Computed values

compound; system; theory; remark; result
am-InGaZnO4; "Ga atom (with a share of the trapped electrons; neighbours O at 1.90, 1.95 and 2.03 Å; nearest metal Zn at 2.57 Å; 1.79 Å from the defect) at an O vacancy holding one H (charge -1; as H on metal; the missing O was bonded to 2 Ga and 1 Zn; nearest metals Zn at 1.6 Å, Ga at 1.8 Å, Ga at 1.9 Å, Zn at 3.2 Å and In at 3.3 Å)"; r²SCAN; "such values missed their lab check; a learned potential made the glass; it may ionize in a larger cell; metals trap two of the electrons, and in HSE06 such forms are almost never as stable as charge +1"; "⁷¹Ga NMR quadrupolar coupling parameter C_Q -27.2 MHz; asymmetry ηQ of the quadrupole coupling tensor 0.54"
a-GaZnO (Ga:Zn = 1:2); "Ga atom (neighbours O at 1.87, 1.92 and 2.02 Å; H at 1.55 Å; nearest metal Zn at 2.82 Å; 1.55 Å from the defect) at an O vacancy holding one H (charge +1; as H on metal; the missing O was bonded to 2 Ga and 1 Zn; nearest metals Ga at 1.7 Å, Zn at 2.9 Å, Ga at 3.0 Å, Zn at 3.4 Å and Zn at 3.4 Å)"; r²SCAN; "such values missed their lab check; a learned potential made the glass"; "⁷¹Ga NMR quadrupolar coupling parameter C_Q -35.1 MHz; asymmetry ηQ of the quadrupole coupling tensor 0.63"
amorphous Ga2O3; "Ga atom (bonded to 5 O; 3.35 Å from the defect) at interstitial H (charge +1; as a hydroxyl; nearest metals Ga at 2.4 Å, Ga at 2.6 Å, Ga at 2.6 Å, Ga at 3.1 Å and Ga at 3.4 Å)"; LAK on r2SCAN geometries; "such values missed their lab check; a learned potential made the glass; includes a lasting rearrangement of the glass"; ⁷¹Ga NMR quadrupolar coupling parameter C_Q -7.2 MHz
a-In–Ga–Zn–O with cation ratio In:Ga:Zn = 1:2:1; "Ga atom (bonded to 4 O; 3.67 Å from the defect) at interstitial H (charge +1; as a hydroxyl; nearest metals Zn at 2.5 Å, Zn at 2.5 Å, Zn at 2.5 Å, Ga at 3.2 Å and Ga at 3.2 Å)"; LAK on r2SCAN geometries; "such values missed their lab check; a learned potential made the glass; the sign means little, as η is near 1"; ⁷¹Ga NMR quadrupolar coupling parameter C_Q 12.5 MHz
a-In–Ga–Zn–O with cation ratio In:Ga:Zn = 2:1:1; "Ga atom (bonded to 4 O; 3.90 Å from the defect) at interstitial H (charge +1; as a hydroxyl; nearest metals Ga at 2.5 Å, In at 2.7 Å, In at 3.0 Å, In at 3.3 Å and Zn at 3.5 Å)"; HSE06 on r2SCAN geometries; "such values missed their lab check; a learned potential made the glass; the sign means little, as η is near 1"; ⁷¹Ga NMR quadrupolar coupling parameter C_Q -13.7 MHz
a-In–Ga–Zn–O with cation ratio In:Ga:Zn = 1:3:2; "Ga atom (with a share of the trapped electrons; neighbours O at 1.84, 1.96 and 2.03 Å; nearest metal Zn at 2.53 Å; 1.61 Å from the defect) at an O vacancy (charge 0; the missing O was bonded to 1 In, 1 Ga and 1 Zn; nearest metals Zn at 1.5 Å, Ga at 1.6 Å, In at 2.5 Å, Ga at 3.1 Å and Ga at 3.1 Å)"; r²SCAN; "such values missed their lab check; a learned potential made the glass"; "⁷¹Ga NMR quadrupolar coupling parameter C_Q -25.1 MHz; asymmetry ηQ of the quadrupole coupling tensor 0.85"
a-GaZnO (Ga:Zn = 1:1); Ga atom (bonded to 4 O at 1.80 to 1.86 Å) (the lower in coupling of 2 such), quenched, defect-free, sample ID 1; r2SCAN with semicore states; "such values missed their lab check; a learned potential made the glass"; ⁷¹Ga NMR quadrupolar coupling parameter C_Q -19.8 MHz
a-InGaO (In:Ga = 1:1); "Ga atom (bonded to 4 O; 3.58 Å from the defect) at interstitial H (charge -1; as H on metal; nearest metals Ga at 1.5 Å, In at 1.9 Å, In at 3.1 Å, Ga at 3.2 Å and Ga at 3.2 Å)"; HSE06 on r2SCAN geometries; "such values missed their lab check; a learned potential made the glass; usually not the lowest form at this charge"; ⁷¹Ga NMR quadrupolar coupling parameter C_Q 34.9 MHz